[r²SCAN] MgCd4Te5 (space group I-4m2, tetragonal): hole conductivity effective mass (directional harmonic mean) = 0.266 m_0, Hill-averaged shear modulus GH = 14.00 GPa, Young's modulus (Voigt–Reuss–Hill average) = 37.62 GPa, c11 = 62.95 GPa, c12 = 23.38 GPa
[r²SCAN] Ca2LaNbO6 (space group I4/m, tetragonal) (remark: doubtful): hole conductivity effective mass (directional harmonic mean) = 1.584 m_0
[SCAN+rVV10] Ca2PdO4 (space group Cmmm) (remark: doubtful): hole conductivity effective mass (directional harmonic mean) = 1.595 m_0
[r²SCAN] CdHg3Zn4S8 (space group P3m1, trigonal): hole conductivity effective mass (directional harmonic mean) = 0.397 m_0